With r2SCAN+rVV10, we obtain for Amm2 KNbO3(010) on F-43m CdS(110) an ideal work of separation of 0.931 J m-2, a shortest interatomic distance across the interface of 2.55 angstrom and an interfacial dipole shift of -0.443 eV. With r2SCAN+rVV10, we obtain for the bcc Mo (110)/orthorhombic AlGaN$_{2}$ (010) [wurtzite (10-10)] interface, coincidence cell 3 (remark: this method failed a lab check: work of separation) an ideal work of separation of 3.21 J m-2. With r2SCAN+rVV10, we obtain for the trigonal AlPO$_{4}$ (0001)/hexagonal MoTe$_{2}$ (0001) interface an ideal work of separation of 0.389 J m-2, a shortest interatomic distance across the interface of 2.83 angstrom and an interfacial dipole shift of 0.908 eV. Calculations on P63/mmc MoSe2(0001) on I-42m Ag2ZnSnS4(001) with r2SCAN+rVV10 yield an ideal work of separation of 0.406 J m-2, a shortest interatomic distance across the interface of 2.72 angstrom and an interfacial dipole shift of -0.470 eV. With r2SCAN+rVV10, we obtain for the bcc Mo (110)/hcp Os (10-10) interface an ideal work of separation of 6.12 J m-2, a shortest interatomic distance across the interface of 2.42 angstrom and a contact potential across the interface of -0.434 eV. With r2SCAN+rVV10, we obtain for As bilayer (group 64) a W$_{sep}$ of 0.416 J m-2, an interlayer shear force constant per unit area of 14.0 GPa/nm and a vertical distance between the layers' facing surface atoms of 3.18 angstrom. With r2SCAN+rVV10, we obtain for the fcc Rh (100)/L12 HfIr$_{3}$ (100) interface, coincidence cell 2 an ideal work of separation of 6.65 J m-2, a shortest interatomic distance across the interface of 2.76 angstrom and a contact potential across the interface of 0.280 eV. With r2SCAN+rVV10, we obtain for the cubic BaMoO$_{3}$ (100)/monoclinic CuAl (001) interface an ideal work of separation of 2.46 J m-2, a shortest interatomic distance across the interface of 1.89 angstrom and a contact potential across the interface of -0.746 eV. Calculations on the tetragonal Zr$_{3}$Te (100)/rock-salt LiF (100) interface with r2SCAN+rVV10 (remark: this method failed a lab check: work of separation) yield an ideal work of separation of 0.495 J m-2. Calculations on the monoclinic InGa$_{3}$N$_{4}$ (010) [wurtzite (11-20)]/rhombohedral La$_{4}$Ti$_{3}$O$_{12}$ (10-14) interface with r2SCAN+rVV10 yield an ideal work of separation of 1.69 J m-2, a shortest interatomic distance across the interface of 1.91 angstrom and an interfacial dipole shift of 1.49 eV. Calculations on Cu3Au(111) on Ga-ended Ti2GaC(0001) (211 MAX structure) with r2SCAN+rVV10 yield an ideal work of separation of 2.81 J m-2, a work of adhesion (capped at twice the metal surface energy) of 2.81 J m-2, a wetting angle θ of 43.6 degrees and a metal–substrate distance of 1.98 angstrom. Calculations on Fm-3m NaF(100) on Fm-3m Rb2PtCl6(100), fit 2 with r2SCAN+rVV10 yield an ideal work of separation of 0.157 J m-2, a shortest interatomic distance across the interface of 2.80 angstrom and an interfacial dipole shift of -0.240 eV. Calculations on a W (110)/Ti-terminated Ti$_{2}$SC (0001) (211 MAX structure) stack with r2SCAN+rVV10 yield an ideal work of separation of 4.93 J m-2, a work of adhesion (capped at twice the metal surface energy) of 4.93 J m-2, a wetting angle θ of 75.0 degrees and a metal–substrate distance of 2.39 angstrom. Calculations on the rutile IrO$_{2}$ (110)/cubic HfN (100) interface with r2SCAN+rVV10 yield an ideal work of separation of 4.53 J m-2, a shortest interatomic distance across the interface of 2.10 angstrom and a contact potential across the interface of 3.90 eV. With r2SCAN+rVV10, we obtain for the cubic ZnSe (110)/tetragonal Zn$_{3}$P$_{2}$ (100) interface, coincidence cell 2 an ideal work of separation of 1.26 J m-2, a shortest interatomic distance across the interface of 2.33 angstrom and an interfacial dipole shift of 0.0962 eV. Calculations on the body-centered tetragonal In (110)/cubic GaAs (110) interface with r2SCAN+rVV10 (remark: this method failed a lab check: work of separation) yield an ideal work of separation of 0.911 J m-2.